transition-state theory on rev-vdW-DF2//r2SCAN+rVV10 run on a-Si2N2O with coverages of 1.7 nm⁻² for NH2, 3.4 nm⁻² for OH and 3.4 nm⁻² for NH, etch step (*NH)2(*O)SiF + H2O(g) → (*NH)(*O)SiF(OH) + *NH2 (H2O breaking the Si-N back bond), on the Si atom starting with Si–F (1.59 Å), Si–O (1.64 Å) and Si–N (1.69, 1.71 Å) bonds, rupture of the 1.71 Å bond, 1.18 nm² per cell (remark: r2SCAN+rVV10 missed its lab check on barriers; its edge-sharing tetrahedra may be unusually reactive; one patch of a glass that a learned potential made; one site of one small amorphous model; the surface is metastable, as it has a lower form) finished: log10 reaction rate (s⁻¹ per free site, from gas, 1 Torr, 25 °C) = -11.3, log10 reaction rate (s⁻¹ per free site, from gas, 1 Torr, 250 °C) = -5.7, log10 reaction rate (s⁻¹ per free site, from gas, 1 Torr, 600 °C) = -2.6, log₁₀ of the surface reaction rate constant k (s⁻¹) from the adsorbed state at 25 °C = -7.7, log₁₀ of the surface reaction rate constant k (s⁻¹) from the adsorbed state at 250 °C = 0.9, log₁₀ of the surface reaction rate constant k (s⁻¹) from the adsorbed state at 600 °C = 5.5
transition-state theory on ωB97M-V//r2SCAN+rVV10 run on amorphous Al2O3 with 7.2 OH/nm², reaction [C6H4N3]* + MoO2Cl2 → Cl* + [C6H4N3]MoO2Cl at a full inhibitor layer of benzotriazole (bound by benzotriazole + OH* → C6H4N3* + H2O; 3.6 per nm²), 1.11 nm² supercell, gas pressure 10 Pa (remark: not checked against measurements; from a constrained structure, not a true saddle; one patch of a glass that a learned potential made; the slab has a lower form; the top may be a constrained point on the way into the layer; with estimated vibrations) finished: log10 of the first-order rate constant for reaction of the adsorbed species, in s⁻¹, at 400 °C = -1.9
r2SCAN+rVV10 run on (11-20) 180° domain wall in wurtzite ZnO, armchair inversion domain boundary, +1% biaxial strain perpendicular to the c axis (remark: not checked against measurements) finished: domain wall formation energy per unit area = 196.7 mJ/m², domain-wall migration barrier per unit area = 115.6 mJ/m², critical field for barrierless motion of the entire domain wall at 0 K = 15 MV/cm, polarization change across the domain wall = 161.4 μC/cm2
r2SCAN+rVV10 run on Mg-doped wurtzite ZnO with Mg on 33.3% of cation sites, (0001) film, in-plane biaxial strain +1%, a single quasi-random Zn32Mg16O48 configuration (remark: this method missed its lab check) finished: ε_xx^∞ (x ⊥ c) = 3.67, high-frequency dielectric constant parallel to the c axis = 3.72
r2SCAN+rVV10 run on 180° domain wall on the (010) plane of Pca2_1 Hf0.917La0.042Ta0.042O2, tetragonal pattern carried through the wall, polar layers unshifted, one random solid-solution snapshot, N = 216 sites (remark: not checked against measurements; a layer may have turned towards the monoclinic phase) finished: domain wall formation energy per unit area = 370 mJ/m²
r2SCAN+rVV10 run on polar Pca2₁ phase of HfO2 with 12.5 cat.% La and 6.25 cat.% Mo, zero pressure, single Hf26La4Mo2O64 SQS realization, uniform (no nucleation or domain walls) switching via Pbcm with through-plane O displacement past the cations (remark: not checked against measurements) finished: transition-state energy for polarization switching, relative to the initial polar state = 163.2 meV per formula unit, total energy change on polarization reversal with the dopant configuration frozen = 2.0 meV per formula unit, c-axis spontaneous polarization, half the polarization change on switching = 74.4 μC/cm2
r2SCAN-D4//ωB97X-D3(BJ) run on SF3Cl + F channel of gas-phase SF4Cl dissociation (remark: not checked against measurements) finished: bond dissociation energy at 0 K = 2.18 eV
r2SCAN run on amorphous mixed oxide of indium, gallium and zinc in the atomic proportions 1:3:2, Ga atom (bonded to 4 O; 3.06 Å from the defect) at an O vacancy holding two H (charge +2; as one H on metal and a hydroxyl; the missing O was bonded to 2 Ga and 1 Zn; nearest metals Ga at 1.7 Å, Zn at 1.9 Å, Ga at 2.5 Å, Ga at 3.1 Å and In at 3.5 Å) (remark: such values missed their lab check; a learned potential made the glass) finished: ⁷¹Ga NMR quadrupolar coupling parameter C_Q = 12.9 MHz, electric-field-gradient (EFG) asymmetry η = 0.53
scalar-relativistic CCSD(T) run on an isolated pair of neutral C and S atoms, lowest electronic state found, relative to the separate atoms (remark: not checked against measurements) finished: V(r = 0.8 Å) = 64.47 eV, V(r = 0.9 Å) = 35.08 eV, V(r = 1 Å) = 16.43 eV, V(r = 1.1 Å) = 5.172 eV, V(r = 1.2 Å) = -1.350 eV, V(r = 1.3 Å) = -4.903 eV
r2SCAN run on Ni at the Σ7 STGB (boundary plane (21-30), tilt axis [0001]) in hcp Ru, substitutional at Ru site, 1.64 solute atoms/nm² finished: minimum Ni-Ru internuclear distance = 2.35 Å, net Bader charge of the Ni solute atom = -0.02 e, solute-induced expansion normal to the boundary (relative to the clean boundary) = -0.09 Å
HSE06 ΔSCF on r2SCAN geometries run on monoclinic ZrO2 (P21/c), Mg(Zr), charge 0, atom: Mg with 7 O at 2.04 to 2.36 Å, part of the defect (remark: such values missed their lab check, which had only other elements; the frozen core may make Mg's shifts 10 to 20% too large) finished: Mg 2p binding energy minus that of magnesium substituting for zirconium in charge state -2 = 0.50 eV
ωB97M-V/SMD//B3LYP-D4 run on the aqueous cleavage of the Nb-N bond of NbO(OH)2-NHNbO(OH)2 (a cluster model of the oxidised surface of a nitride of Nb) by H2O2 (keeping its O-O bond), 3 further explicit waters, etchant at 1 mol/L, a path on which the metal first binds the new group (remark: this method missed its lab check; rough, as its top isn't a saddle; the metal has fewer neighbors than in many solids, so may react far more easily than its film; the metal may hold too few waters; ωB97M-V's barriers on metals are below measured ones; forms with a further bridge, which can be much lower, were left out) finished: ΔG‡ at 25 °C (maximum rise in G from the reactants or any prior on- or off-path minimum) = 39.4 kJ mol⁻¹, log10(k_Eyring/s⁻¹) per bond at 25 °C with 1 mol/L etchant = 5.9
PBEsol run on Mg_Si substitutional defect at the (011) twin boundary in C54-type TiSi2, 1.13 nm² of boundary area per solute atom, cell axes in order of increasing length a, b, c (remark: not checked against measurements) finished: segregation energy at the most stable site, relative to a substitutional site in bulk TiSi2 (negative = favorable segregation) = -0.01 eV
r2SCAN with semicore states run on amorphous Ga-Zn mixed oxide with a molar Ga-to-Zn ratio of 1:2, Zn atom (bonded to 4 O at 1.93 to 2.01 Å), quenched structure 2, no defects (remark: such values missed their lab check; a learned potential made the glass) finished: C_Q(⁶⁷Zn) = 27.8 MHz
RPBE-D3//r2SCAN+rVV10 run on AlCl3 adsorbate on a clean MgO(100) substrate, undissociated, 0.71 molecules/nm² (remark: not checked against measurements) finished: energy of adsorption from half an isolated Al2Cl6 molecule = -2.16 eV
PBEsol ΔSCF on r2SCAN geometries run on alpha-quartz SiO2 (P3221), Mg(Si)-F(O) complex, charge -1, atom: F with 1 Si at 1.61 Å and 1 Mg at 2.04 Å, part of the defect (remark: such values missed their lab check, which had only other elements) finished: F 1s binding energy minus that of fluorine substituting for oxygen in charge state +1 = -3.20 eV